First-principles data

Within PET-MAD (a learned potential), a Σ5(210) grain boundary in Rh with S at interstitial site 1 and substitutional F at the tight site is found to have a grain boundary segregation energy per defect of -1.36 eV, a grain boundary energy of -1.32 J/m2 and an excess volume of 1.69 Å.

the Mo Σ5(310) grain boundary with C at interstitial site 1 was studied in r2SCAN (VASP, on a learned potential's structure, mesh ang: 32), where its grain boundary segregation energy per defect equals -2.47 eV.

a Σ17(410) grain boundary in Cu with O at interstitial site 1 was studied in r2SCAN meta-GGA, where its grain boundary segregation energy per defect equals -1.01 eV, its grain boundary energy equals 0.366 J/m2, its excess volume equals 0.612 Å and its specific resistance equals 0.6231 fΩ m².

a (10$\bar{1}$2) grain boundary in Ru with B at interstitial sites 1 and 3 was studied in PET-MAD (a learned potential), where its grain boundary segregation energy per defect equals -1.22 eV and its excess volume equals 0.741 Å.

the S-decorated Cu Σ5(310) grain boundary (one S in void 1, one substituting for Cu at the compressed site) was studied in PET-MAD (a learned potential), where its grain boundary segregation energy per defect equals -0.879 eV and its excess volume equals 1.86 Å.

Within PET-MAD (a learned potential), Cu Σ11(113) GB + C_i (site 1) + C_i (site 2) in a ×3 cell is found to have a grain boundary segregation energy per defect of -0.15 eV, a grain boundary energy of 0.192 J/m2 and an excess volume of 0.402 Å.

Within r2SCAN meta-GGA, a Σ5(310) grain boundary in Mo with C in hole 1 and O in hole 3 and C for its tight atom is found to have a grain boundary segregation energy per defect of -1.75 eV, an excess volume of 1.37 Å and a specific resistance of 2.119 fΩ m².

a (10$\bar{1}$1) grain boundary in ruthenium with oxygen replacing the host atom at the compressed site was studied in PET-MAD (a learned potential, grain ang: 18, relaxed ang: 13), where its grain boundary segregation energy per defect equals -1.16 eV, its grain boundary energy equals -1.01 J/m2 and its excess volume equals 0.688 Å.

Within r2SCAN (VASP, on a learned potential's structure, coarse mesh), the C-doped Ru (10$\bar{1}$1) grain boundary (dopant at interstitial position 1, cell enlarged 2-fold) is found to have a grain boundary segregation energy per defect of -0.56 eV and a grain boundary energy of 0.247 J/m2.

a Σ3(111) grain boundary in Mo with O in hole 1 and S in hole 3 and its roomy atom taken out and S for its tight atom was studied in r2SCAN (our DFT code, on a learned potential's structure, grain ang: 15, mesh ang: 32, relaxed ang: 10), where its grain boundary segregation energy per defect equals -1.96 eV and its grain boundary energy equals -2.33 J/m2.

Within PET-MAD (a learned potential), the W Σ17(530) GB with interstitial Cl (site 1), interstitial S (site 3) and a tight-site vacancy is found to have a grain boundary segregation energy per defect of -3.22 eV, a grain boundary energy of -1.09 J/m2 and an excess volume of 1.56 Å.

Within PET-MAD (a learned potential, grain ang: 18, relaxed ang: 14), a Σ13(510) grain boundary in molybdenum with sulfur segregated to interstitial site 1 is found to have a grain boundary segregation energy per defect of -2.85 eV, a grain boundary energy of -0.133 J/m2 and an excess volume of 0.466 Å.

Within PET-MAD (a learned potential), the Σ5(210) GB of Rh with the loose-site Rh atom replaced by F is found to have a grain boundary segregation energy per defect of -1.47 eV and an excess volume of 0.829 Å.

the W Σ9(114) GB doped interstitially with B at site 1 (cell enlarged by a factor of 2) was studied in r2SCAN (our DFT code, relaxing), where its grain boundary segregation energy per defect equals -4.11 eV, its grain boundary energy equals 1.11 J/m2 and its excess volume equals 0.412 Å.

a Σ3(112) GB in W with S segregated to the large-volume substitutional site in a 4-fold supercell was studied in r2SCAN meta-GGA, where its grain boundary segregation energy per defect equals -0.337 eV, its excess volume equals 0.395 Å and its specific resistance equals 1.257 fΩ m².

Within r2SCAN meta-GGA, a Σ3(112) grain boundary in Mo with C at interstitial site 3 and substitutional S at the tight site, in a 2-fold supercell is found to have a grain boundary segregation energy per defect of -0.945 eV, a grain boundary energy of -0.564 J/m2, an excess volume of 0.675 Å and a specific resistance of 1.092 fΩ m².

Within PET-MAD (a learned potential), a Σ11(113) grain boundary in rhodium with phosphorus replacing the host atoms at the most spacious and most crowded sites is found to have a grain boundary segregation energy per defect of -1.09 eV, a grain boundary energy of -2.49 J/m2 and an excess volume of 2.41 Å.

Within PET-MAD (a learned potential), a Σ13(134) grain boundary in Cu with S in hole 1 and C in hole 2 and O for its roomy atom is found to have a grain boundary segregation energy per defect of -0.727 eV, a grain boundary energy of -0.16 J/m2 and an excess volume of 1.22 Å.

a Σ19(116) grain boundary in Mo, second form, with its roomy atom taken out and its tight atom taken out was studied in r2SCAN meta-GGA, where its grain boundary segregation energy per defect equals -3.08 eV, its grain boundary energy equals 2.17 J/m2, its excess volume equals 0.313 Å and its specific resistance equals 0.8349 fΩ m².

Within r2SCAN meta-GGA, a (11-21) grain boundary in Ru with S in hole 1 and S in hole 2 and S for its roomy atom and S for its tight atom is found to have a grain boundary segregation energy per defect of -1.97 eV, a grain boundary energy of -4.98 J/m2 and an excess volume of 2.70 Å.

a Σ11(113) grain boundary in Rh with B in hole 1 and B in hole 2 was studied in r2SCAN meta-GGA, where its grain boundary segregation energy per defect equals -0.402 eV, its grain boundary energy equals -0.572 J/m2, its excess volume equals 1.08 Å and its specific resistance equals 0.7215 fΩ m².

a Σ11(332) grain boundary in Cu with a vacancy at its most open atomic site was studied in PET-MAD (a learned potential), where its grain boundary segregation energy per defect equals -0.0600 eV, its grain boundary energy equals 1.37 J/m2 and its excess volume equals 0.594 Å.

a Σ7(123) grain boundary in W with O in hole 1 and Si for its tight atom was studied in PET-MAD (a learned potential), where its grain boundary segregation energy per defect equals -1.74 eV and its excess volume equals 1.14 Å.

a Σ5(310) grain boundary in Ir with B at interstitial site 1 and C at interstitial site 2 was studied in r2SCAN meta-GGA, where its grain boundary segregation energy per defect equals -1.73 eV, its grain boundary energy equals -0.669 J/m2, its excess volume equals 0.704 Å and its specific resistance equals 0.8262 fΩ m².

a (10-14) grain boundary in Ru with F in hole 1 was studied in PET-MAD (a learned potential), where its grain boundary segregation energy per defect equals -2.70 eV, its grain boundary energy equals -0.00919 J/m2 and its excess volume equals 0.542 Å.

the O-doped Mo Σ3(111) grain boundary (interstitial site 1, 2-fold supercell) was studied in r2SCAN meta-GGA, where its grain boundary segregation energy per defect equals -2.65 eV, its grain boundary energy equals 0.83 J/m2, its excess volume equals 0.395 Å and its specific resistance equals 0.7701 fΩ m².

Within PET-MAD (a learned potential), a (10$\bar{1}$3) GB in Ru with interstitial C at site 1 and S substituting for Ru at the compressed site is found to have a grain boundary segregation energy per defect of -0.691 eV and an excess volume of 0.927 Å.

the Co Σ5(310) grain boundary with P at interstitial site 1 was studied in PET-OMATPES (a learned potential), where its grain boundary segregation energy per defect equals -1.67 eV, its grain boundary energy equals 0.0771 J/m2 and its excess volume equals 0.595 Å.

Within PET-OMATPES (a learned potential), a Σ19(331) boundary in cobalt with fluorine occupying interstitial position 1 is found to have a grain boundary segregation energy per defect of -2.54 eV, a grain boundary energy of -1.64 J/m2 and an excess volume of 0.905 Å.

Within PET-MAD (a learned potential), a Σ13(320) grain boundary in Cu with C for its roomy atom and S for its tight atom, in a 2-fold cell is found to have a grain boundary segregation energy per defect of 0.476 eV and an excess volume of 0.909 Å.

a (10$\bar{1}$2) GB in ruthenium missing its loosely packed atom was studied in r2SCAN (our DFT code, on a learned potential's structure, mesh ang: 32), where its grain boundary segregation energy per defect equals -0.416 eV and its grain boundary energy equals 3.30 J/m2.

the Σ5(310) GB of W with the loose-site W atom replaced by Si was studied in PET-MAD (a learned potential), where its grain boundary segregation energy per defect equals -1.14 eV and its excess volume equals 1.17 Å.